First-principles data

Substitutional Pb on the Ga site (Pb_Ga) in β-Ga2O3 [C2/m] (charge -1, on the Ga site with 6 O at 1.94 to 2.07 Å, atom: Pb with 6 O at 2.28 to 2.47 Å, part of the defect) was studied in r²SCAN ΔSCF (remark: such values missed their lab check, which had only other elements; the frozen core may make Pb's shifts too large), where its core-level Pb 4f binding-energy shift (relative to Pb on Ga's site at charge +1) equals -2.19 eV, its initial-state part of the Pb 4f shift (relative to Pb on Ga's site at charge +1) equals -2.23 eV and its final-state (screening) part of the Pb 4f shift (relative to Pb on Ga's site at charge +1) equals 0.04 eV.
Within r2SCAN, threefold-coordinated Ge (three Ge neighbours) with added OH, close to the interface of HfO2 on Ge(001) (0.4 Å into the Ge from interface 1, the upper (001) face of Ge against HfO2) (remark: one site in one model; the site was built around H, so may be tight; a lower structure may be missing; the passivant also bonds to other atoms; includes a wider rearrangement of the stack; not checked against measurements) is found to have a binding energy (positive if bound) relative to a free OH radical (charge 0 before and after) of 3.48 eV, a binding energy (positive if bound) relative to a free OH radical (Fermi level at the VBM of Ge) of 3.40 eV, a binding energy (positive if bound) relative to a free OH radical (Fermi level at mid-gap of Ge) of 3.27 eV and a binding energy (positive if bound) relative to a free OH radical (Fermi level at the CBM of Ge) of 3.13 eV.
A Zn–vacancy defect pair (Zn_Al–v_N) in AlN (net spin 1 μB at charge +1 and 0 μB at charge 0) was studied in DD-r²SCAN, where its transition level above valence band (+1/0) equals 2.05 eV and its transition level below conduction band (+1/0) equals 4.59 eV.
The reaction O-H* + Mn(iPr-amd)2 → O-Mn(iPr-amd)* + HiPr-amd (first ligand exchange; iPr-amd = N,N'-diisopropylacetamidinato) on hydroxylated monoclinic HfO2(-111), with 2.3 terminal OH and 2.3 bridging OH per nm² (1.31 nm² cell) was studied in rev-vdW-DF2//r²SCAN+rVV10 (remark: not checked against measurements), where its adsorption energy before reaction (negative if bound) equals -1.45 eV, its reaction energy (from the separated reactants to the separated products) equals -0.86 eV, its reaction energy (from the separated reactants to the separated products, at the best site found) equals -0.88 eV, its reaction energy (from the separated reactants to the adsorbed products, before desorption) equals -1.64 eV and its desorption energy of the gaseous product equals 0.78 eV.
Within TASK, N substituting for O near the a-HfO2/a-InGa3Zn2O8 interface (0.1 Å into the amorphous InGa3Zn2O8 from interface 1, at a site bonded to 2 Hf + 1 In) (remark: one site in one model; includes a wider rearrangement of the stack; not converged with the cell's size; the same calculation in HSE06 missed its lab check) is found to have an effective correlation energy U (charge +4) of -0.61 eV and an effective correlation energy U (charge +3) of 1.66 eV.
Within r²SCAN+rVV10, the reaction In-O + HBr → In-Br + H-O of one molecule with one In-O bond in amorphous In2O3 network (at one 2.24 Å bond picked for a low transition state, with the attacked In bonded to 5 O, and the leaving O to 4 In at angles of 97°, 101° and 135° to the bond, in the product) (remark: a learned potential made the glass; other bonds change too; the molecule falls apart with no barrier) is found to have a Bader charge of the attacked In of 1.89 e, a Bader charge of the leaving O of -1.28 e, a Bader charge of the molecule's Br of -0.63 e and a Bader charge of the transferred H of 0.58 e.
Within HSE06, Al substituting for Ga near the a-Al2O3/a-InGaZnO4 interface (2.2 Å into the amorphous InGaZnO4 from interface 1, at a site bonded to 5 O) (remark: one site in one model; includes a wider rearrangement of the stack; involves a charge at which the stack's own anions bond to each other; this method missed its lab check) is found to have an effective correlation energy U (charge +1) of -1.00 eV.
the reaction Al(N(CH3)2)2(EtCp)* → Al(N(CH3)2)2* + (EtCp)* on Al-terminated Ni2Al3(10-11) was studied in harmonic transition-state theory on r²SCAN+rVV10//rev-vdW-DF2 (remark: the same calculation in rev-vdW-DF2 missed its lab check on barriers), where its log10 of the backward rate constant in s⁻¹ (300 °C, per site at unit coverages) equals 5.4 and its log10 of the reaction probability per collision from the gas (300 °C) equals 0.0.